According to r²SCAN on HSE06 geometries, the Os(i) defect in diamond cubic Si (charge +1, spin 1/2, about D2d symmetry, nucleus: Si with 4 Si at 2.33 to 2.36 Å, 4.79 Å from the atom with the most spin, mean of 4 alike) (remark: sensitive to the k-mesh; the isotropic part lacks core polarization) has an isotropic ²⁹Si hyperfine coupling a of 4.50 MHz and an axial ²⁹Si hyperfine coupling b (A∥ = a + 2b) of 0.40 MHz.